An In atom (neighbours O at 2.14, 2.15, 2.19, 2.20, 2.25 and 2.32 Å; nearest metal In at 3.27 Å; 2.37 Å from the defect) at interstitial H (charge +1; as a hydroxyl; nearest metals Zn at 2.3 Å, In at 2.4 Å, In at 2.4 Å, In at 2.6 Å and In at 3.7 Å) in amorphous indium zinc oxide with an atomic In:Zn ratio of 5:1 was studied in r²SCAN (remark: such values missed their lab check, which had only other elements; a learned potential made the glass), where its quadrupole coupling constant C_Q of ¹¹⁵In equals 123 MHz and its quadrupolar asymmetry equals 0.56. Within HSE06 on r²SCAN geometries, an In atom (bonded to 6 O; 3.76 Å from the defect) at interstitial H (charge +1; as a hydroxyl; nearest metals In at 2.6 Å, Zn at 2.6 Å, In at 2.7 Å, In at 2.7 Å and In at 3.0 Å) in amorphous indium zinc oxide with an atomic In:Zn ratio of 2:1 (remark: such values missed their lab check, which had only other elements; a learned potential made the glass; includes a lasting rearrangement of the glass) is found to have a quadrupole coupling constant C_Q of ¹¹⁵In of -210 MHz. Within r²SCAN, an In atom (with a share of the trapped electrons; neighbours O at 2.16, 2.18, 2.21, 2.32 and 2.43 Å; nearest metal In at 2.83 Å; 2.75 Å from the defect) at interstitial H (charge -1; as a hydroxyl; nearest metals In at 2.5 Å, In at 2.6 Å, In at 2.8 Å, In at 2.8 Å and In at 3.0 Å) in amorphous In2O3 (remark: such values missed their lab check, which had only other elements; a learned potential made the glass; it may ionize in a larger cell; metals trap two of the electrons, and in HSE06 such forms are almost never as stable as charge +1; includes a lasting rearrangement of the glass) is found to have a quadrupole coupling constant C_Q of ¹¹⁵In of -141 MHz and a quadrupolar asymmetry of 0.79. An In atom (bonded to 5 O; 3.40 Å from the defect) at interstitial H (charge +1; as a hydroxyl; nearest metals Zn at 2.5 Å, In at 2.6 Å, In at 2.6 Å, In at 3.3 Å and Zn at 3.4 Å) in amorphous indium gallium zinc oxide with an atomic ratio of In:Ga:Zn = 4:1:1 was studied in HSE06 on r²SCAN geometries (remark: such values missed their lab check, which had only other elements; a learned potential made the glass), where its quadrupole coupling constant C_Q of ¹¹⁵In equals -213 MHz. An In atom (bonded to 5 O; 2.89 Å from the defect) at interstitial H (charge -1; as H on metal; nearest metals In at 1.8 Å, In at 1.9 Å, In at 2.9 Å, In at 3.0 Å and Ga at 3.7 Å) in amorphous indium gallium oxide with an atomic In:Ga ratio of 2:1 was studied in HSE06 on r²SCAN geometries (remark: such values missed their lab check, which had only other elements; a learned potential made the glass; usually not the lowest form at this charge; the sign means little, as η is near 1), where its quadrupole coupling constant C_Q of ¹¹⁵In equals -354 MHz. Within r²SCAN with semicore states, an In atom (bonded to 6 O at 2.05 to 2.36 Å) in amorphous indium gallium zinc oxide with an atomic ratio of In:Ga:Zn = 3:1:1 (quenched sample no. 7, free of defects) (remark: such values missed their lab check, which had only other elements; a learned potential made the glass) is found to have a quadrupole coupling constant C_Q of ¹¹⁵In of 300 MHz. An In atom (with a share of the trapped electrons; neighbours O at 2.14, 2.16, 2.22 and 2.56 Å; nearest metal Zn at 2.81 Å; 1.44 Å from the defect) at an O vacancy (charge 0; the missing O was bonded to 1 In and 3 Zn; nearest metals In at 1.4 Å, Zn at 1.9 Å, Zn at 2.0 Å, Zn at 2.2 Å and Zn at 3.2 Å) in amorphous In-Ga-Zn oxide (In:Ga:Zn = 2:1:3) was studied in r²SCAN (remark: such values missed their lab check, which had only other elements; a learned potential made the glass; the sign means little, as η is near 1), where its quadrupole coupling constant C_Q of ¹¹⁵In equals 233 MHz and its quadrupolar asymmetry equals 0.87. An In atom (bonded to 6 O; 3.56 Å from the defect) at interstitial H (charge +1; as a hydroxyl; nearest metals In at 2.4 Å, In at 2.6 Å, Ga at 3.0 Å, In at 3.1 Å and In at 3.3 Å) in amorphous indium gallium zinc oxide with an atomic ratio of In:Ga:Zn = 3:2:1 was studied in r²SCAN (remark: such values missed their lab check, which had only other elements; a learned potential made the glass), where its quadrupole coupling constant C_Q of ¹¹⁵In equals -207 MHz and its quadrupolar asymmetry equals 0.23. Within r²SCAN with semicore states, an In atom (bonded to 6 O at 2.15 to 2.48 Å) in amorphous indium zinc oxide with an atomic In:Zn ratio of 1:2 (quenched sample no. 5, free of defects) (remark: such values missed their lab check, which had only other elements; a learned potential made the glass) is found to have a quadrupole coupling constant C_Q of ¹¹⁵In of 272 MHz. An In atom (bonded to 4 O and 1 H; to 5 O without the defect; 1.97 Å from the defect) at an O vacancy holding one H (charge -1; as H on metal; the missing O was bonded to 3 In and 1 Ga; nearest metals In at 2.1 Å, In at 2.2 Å, Ga at 2.5 Å, In at 2.7 Å and In at 3.6 Å) in amorphous indium gallium oxide with an atomic In:Ga ratio of 3:1 was studied in HSE06 on r²SCAN geometries (remark: such values missed their lab check, which had only other elements; a learned potential made the glass; it may ionize in a larger cell; metals trap two of the electrons, and in HSE06 such forms are almost never as stable as charge +1), where its quadrupole coupling constant C_Q of ¹¹⁵In equals 264 MHz. Within r²SCAN, an In atom (bonded to 5 O; 3.59 Å from the defect) at an O vacancy (charge +2; the missing O was bonded to 4 In; nearest metals In at 2.1 Å, In at 2.4 Å, In at 2.4 Å, In at 2.7 Å and In at 3.6 Å) in amorphous In-Ga-Zn oxide (In:Ga:Zn = 10:1:1) (remark: such values missed their lab check, which had only other elements; a learned potential made the glass; the sign means little, as η is near 1) is found to have a quadrupole coupling constant C_Q of ¹¹⁵In of -121 MHz and a quadrupolar asymmetry of 0.97. Within HSE06 on r²SCAN geometries, an In atom (bonded to 5 O; to 6 O without the defect; 2.41 Å from the defect) at an O vacancy holding one H (charge +1; as H on metal; the missing O was bonded to 3 In and 1 Zn; nearest metals In at 2.0 Å, Zn at 2.0 Å, In at 2.3 Å, In at 2.4 Å and Ga at 3.2 Å) in amorphous indium gallium zinc oxide with an atomic ratio of In:Ga:Zn = 2:1:1 (remark: such values missed their lab check, which had only other elements; a learned potential made the glass) is found to have a quadrupole coupling constant C_Q of ¹¹⁵In of -104 MHz. Within r²SCAN with semicore states, an In atom (bonded to 6 O at 2.02 to 2.51 Å) in amorphous In-Ga oxide (In:Ga = 1:2) (defect-free, quenched sample 5) (remark: such values missed their lab check, which had only other elements; a learned potential made the glass) is found to have a quadrupole coupling constant C_Q of ¹¹⁵In of -299 MHz. An In atom (bonded to 5 O; to 6 O without the defect; 3.72 Å from the defect) at interstitial H (charge -1; as a hydroxyl; nearest metals Zn at 2.3 Å, In at 2.6 Å, Ga at 2.8 Å, In at 2.9 Å and Zn at 3.0 Å) in amorphous In-Ga-Zn oxide (In:Ga:Zn = 5:1:3) was studied in HSE06 on r²SCAN geometries (remark: such values missed their lab check, which had only other elements; a learned potential made the glass; it may ionize in a larger cell; metals trap two of the electrons, and in HSE06 such forms are almost never as stable as charge +1), where its quadrupole coupling constant C_Q of ¹¹⁵In equals -295 MHz. Within HSE06 on r²SCAN geometries, an In atom (bonded to 5 O; 2.87 Å from the defect) at interstitial H (charge -1; as a hydroxyl; nearest metals Zn at 2.5 Å, Zn at 2.6 Å, Zn at 2.7 Å, Zn at 2.7 Å and In at 2.9 Å) in amorphous indium zinc oxide with an atomic In:Zn ratio of 1:3 (remark: such values missed their lab check, which had only other elements; a learned potential made the glass; it may ionize in a larger cell; metals trap two of the electrons, and in HSE06 such forms are almost never as stable as charge +1; includes a lasting rearrangement of the glass) is found to have a quadrupole coupling constant C_Q of ¹¹⁵In of -163 MHz. Within LAK on r²SCAN geometries, an In atom (bonded to 5 O; to 6 O without the defect; 2.61 Å from the defect) at an O vacancy (charge 0; the missing O was bonded to 2 In and 2 Ga; nearest metals Ga at 1.8 Å, In at 1.9 Å, Ga at 2.4 Å, In at 2.6 Å and Ga at 3.4 Å) in amorphous InGaZnO4 of low density (5.53 g/cm³) (remark: such values missed their lab check, which had only other elements; a learned potential made the glass; the sign means little, as η is near 1) is found to have a quadrupole coupling constant C_Q of ¹¹⁵In of -186 MHz.